First-principles data

With r²SCAN+rVV10 with HSE06 band edges, we obtain for TiN(100) on top of ScPdSb(100) (remark: this method failed a lab check: a barrier's change between two metals on one substrate) an E_c − E_F at the interface of 0.461 eV and an E_F − E_v at the interface of -0.0606 eV. Calculations on TbAs(100) on top of CaO(100) with r²SCAN+rVV10 with HSE06 band edges (remark: this method failed a lab check: a barrier's change between two metals on one substrate; 4f levels left out) yield an E_c − E_F at the interface of 2.50 eV and an E_F − E_v at the interface of 2.82 eV. With r²SCAN+rVV10 with HSE06 band edges, we obtain for a PdTe2 contact to 1L WSe2 (remark: this method failed a lab check: a barrier's change between two contacts, against spectra) an E_c − E_F at the interface of 1.18 eV and an E_F − E_v at the interface of 0.570 eV. With r²SCAN+rVV10 with HSE06 band edges, we obtain for Pnma PtGe(101) on P-3m1 SrZn2As2(0001) (remark: this method failed a lab check: a barrier's change between two metals on one substrate) an E_c − E_F at the interface of 0.621 eV and an E_F − E_v at the interface of 0.467 eV. With r²SCAN+rVV10 with HSE06 band edges, we obtain for P4/mmm PdHg(110) on P21 Te2O5(001) (remark: this method failed a lab check: a barrier's change between two metals on one substrate) an E_c − E_F at the interface of 0.254 eV and an E_F − E_v at the interface of 3.08 eV. Calculations on ScAl3(100) on top of Mg2NF(100), lattice match 3 with r²SCAN+rVV10 with HSE06 band edges (remark: this method failed a lab check: a barrier's change between two metals on one substrate) yield an E_c − E_F at the interface of 0.778 eV and an E_F − E_v at the interface of 2.89 eV. Calculations on SrSn(001) on top of NdCuS2(001) with r²SCAN+rVV10 with HSE06 band edges (remark: this method failed a lab check: a barrier's change between two metals on one substrate; 4f levels left out) yield an E_c − E_F at the interface of 0.484 eV and an E_F − E_v at the interface of 1.59 eV. Calculations on a Ti/CdSe(10-10) stack with r²SCAN with HSE06 band edges (remark: this method failed a lab check: a barrier's change between two contacts on one III–V crystal; this method failed a lab check: a barrier's change between two nitrides or other such compounds on Si or Ge) yield an E_c − E_F at the interface of -0.280 eV and an E_F − E_v at the interface of 1.70 eV. With r²SCAN+rVV10 with HSE06 band edges, we obtain for R-3m Sb(0001) on P4/nmm SnO(001) (remark: this method failed a lab check: a barrier's change between two metals on one substrate) an E_c − E_F at the interface of -0.104 eV and an E_F − E_v at the interface of 0.346 eV. Calculations on RhSi(110) on top of InGaP2(112) [zincblende (110)] with r²SCAN+rVV10 with HSE06 band edges (remark: this method failed a lab check: a barrier's change between two metals on one substrate) yield an E_c − E_F at the interface of 0.848 eV and an E_F − E_v at the interface of 0.932 eV. With r²SCAN+rVV10 with HSE06 band edges, we obtain for Fe3O4(110) on top of MnF2(100) (remark: this method failed a lab check: a barrier's change between two metals on one substrate) an E_c − E_F at the interface of 2.33 eV and an E_F − E_v at the interface of 2.49 eV. With r²SCAN+rVV10 with HSE06 band edges, we obtain for Ir(111) on top of trigonal La2O3(0001), lattice match 2 (remark: this method failed a lab check: a barrier's change between two metals on one substrate) an E_c − E_F at the interface of 2.90 eV and an E_F − E_v at the interface of 2.37 eV. Calculations on TiGe2 on In2AsP(001) with r²SCAN with HSE06 band edges (remark: this method failed a lab check: a barrier's change between two contacts on one III–V crystal; this method failed a lab check: a barrier's change between two nitrides or other such compounds on Si or Ge) yield an E_c − E_F at the interface of 0.00374 eV and an E_F − E_v at the interface of 0.747 eV. Calculations on Fm-3m Pd(111) on P42/mnm GeO2(100) with r²SCAN+rVV10 with HSE06 band edges (remark: this method failed a lab check: a barrier's change between two metals on one substrate) yield an E_c − E_F at the interface of 0.367 eV and an E_F − E_v at the interface of 3.38 eV. With r²SCAN+rVV10 with HSE06 band edges, we obtain for ZrNi3(10-11) on top of ScAlN2(010) [wurtzite (10-10)] (remark: this method failed a lab check: a barrier's change between two metals on one substrate) an E_c − E_F at the interface of 2.10 eV and an E_F − E_v at the interface of 2.11 eV. Calculations on a NiSi2(111) contact to 1L WSi2N4 with r²SCAN+rVV10 with HSE06 band edges (remark: this method failed a lab check: a barrier's change between two contacts, against spectra) yield an E_c − E_F at the interface of 1.49 eV and an E_F − E_v at the interface of 1.20 eV.